Simulation summary

| Crystal | Case | Theory | Remark | Result |
|---|---|---|---|---|
| HfO<sub>2</sub> (polar orthorhombic, No. 29) doped with Sr and Ta on 3.12% and 6.25% of the cation sites respectively | zero stress, one Hf<sub>29</sub>Ta<sub>2</sub>SrO<sub>64</sub> special quasirandom structure (SQS) | DFT-HSE06 | not checked against measurements | lattice constant a 5.256 Å; lattice constant b 5.042 Å; lattice constant c 5.073 Å |
| amorphous oxide of In and Ga in the atomic ratio 1:5 | In atom (with a share of the trapped electrons; neighbours O at 2.17, 2.21, 2.24, 2.32 and 2.33 Å; nearest metal Ga at 2.66 Å; 1.94 Å from the defect) at an O vacancy holding one H (charge -1; as H on metal; the missing O was bonded to 1 In and 2 Ga; nearest metals Ga at 1.7 Å, In at 1.9 Å, Ga at 2.1 Å, Ga at 3.1 Å and Ga at 3.6 Å) | DFT-r2SCAN | such values missed their lab check, which had only other elements; a learned potential made the glass; metals trap two of the electrons, and in HSE06 such forms are almost never as stable as charge +1 | quadrupole coupling C_Q of ¹¹⁵In -242 MHz; field-gradient asymmetry η 0.52 |
| OH/H-terminated Si(100)-(2×1) (one of each per dimer, all OH on the same side of the dimer row) | surface Si atom (bonded to 3 Si, and to O of the adsorbate; 1.6 Å below the adsorbate-free surface's top heavy atom) beside reacted Ti(OMe)4 (turned into C4H13O5Ti (with OH from the slab, on Si)), adsorbate coverage of 0.85 per nm² | r2SCAN+rVV10 | the surface is metastable, as it has a lower form; other products may be lower | shortest bond length Si-Si 2.35 Å; longest bond length Si-Si 2.41 Å; bond length Si-O (to the adsorbate) 1.71 Å |
| pseudomorphic Si<sub>0.5</sub>Ge<sub>0.5</sub>/Si(001) | Ge atom (bonded to 2 Ge at 2.46 Å and 1 Si at 2.46 Å; 2.0 Å from the defect's centre; 6.5 Å into the Si0.5Ge0.5 from the interface) at a Ge vacancy (charge -1; spin moment 1 μB; 7.8 Å into the Si0.5Ge0.5 from the interface) in a stack | PBEsol ΔSCF on HSE06 geometries | atoms' shifts narrowly missed their lab check; one small model of the interface | initial-state part of the Ge 2p shift (relative to the mean line inside the Si0.5Ge0.5 without the defect) -0.49 eV; final-state (screening) part of the Ge 2p shift (relative to the mean line inside the Si0.5Ge0.5 without the defect) -0.20 eV |
| diffusion of the pair of substitutional P and a vacancy on Al sites along the Σ5 (310)[001] symmetric tilt grain boundary in θ-CuAl2 | - | RPBE | not checked against measurements | segregation energy from the same defect in bulk CuAl2 (negative if bound) -1.26 eV |
| β-Si<sub>3</sub>N<sub>4</sub>(0001) (NH<sub>2</sub>: 6.0 nm⁻², NH: 6.0 nm⁻²) | etch step (*N)2(*NH)SiCl + H2O(g) → (*N)2(*NH)Si(OH) + HCl(g) (H2O replacing Cl), cell area 1.50 nm² | r2SCAN+rVV10 | - | change in the cell's outward dipole (after the step, with any gaseous product gone, from the surface before the step) 0.13 e Å |
| amorphous SiO<sub>2</sub> surface with an OH density of 4.1 nm⁻² | reaction O-H* + O-Co(iPr-amd)* → (O)2Co* + HiPr-amd (later ligand exchange; following O-H* + Co(iPr-amd)2 → O-Co(iPr-amd)* + HiPr-amd; the grafted Co is bonded to one O of the surface; iPr-amd = N,N'-diisopropylacetamidinato), 1.45 nm² supercell | ωB97M-V//r2SCAN+rVV10 | not checked against measurements; its electronic state is in doubt; may be largely strain; one patch of a glass that a learned potential made; the initial surface has a lower form; the reference surface isn't in its lowest form | reaction energy (to the separated products) 1.21 eV; reaction energy (to the adsorbed products, before desorption) -1.16 eV |
| amorphous Al<sub>2</sub>O<sub>3</sub> layer on beta-Ga<sub>2</sub>O<sub>3</sub>(-201) | O atom (bonded to 1 H at 1.00 Å and 2 Al at 1.76 to 1.80 Å; bonded to the added H; 1.2 Å into the amorphous Al2O3 from the interface) at an O vacancy with added H (charge +3; 1.6 Å into the amorphous Al2O3 from the interface) in a stack | HSE06 ΔSCF | atoms' shifts narrowly missed their lab check; one small model of the interface; the glass has partly ordered; includes a wider rearrangement of the stack; atoms move off their sites; the passivant doesn't stay bonded at the defect; includes this model's interface dipole | core-level O 1s binding-energy shift (relative to the mean line inside the β-Ga2O3 without the defect) 2.68 eV |